Simulation summary

Crystal, Symmetry, Case, Theory, Volume [Å³ per atom]
InGaPAs, R3m, -0.75% biaxial strain in the (0001) plane, PET-MAD-S 1.6 (machine-learned potential), 24
Sn2PbSi5, Cmm2, -, GGA-PBE, 26
RuNiGe₄, "R-3m, No. 166", -, PET-OMAD-S (machine-learned potential), 16
BiMn2InO6, R3, -, GGA-PBE, 12